PBEsol run on Ni2Cu3 (R-3m), +2% uniaxial strain along [0001] finished: density of states within about 0.2 eV of the Fermi level = 0.689 states/eV per atom, spin polarisation near the Fermi level = -9.91 %, energy relative to the unstrained cell = 3.920 meV/atom, uniaxial stress, positive in tension = 5.519 GPa
vdW-DF-cx run on Nb4AsP3 (C2) finished: density of states within about 0.2 eV of the Fermi level = 0.130 states/eV per atom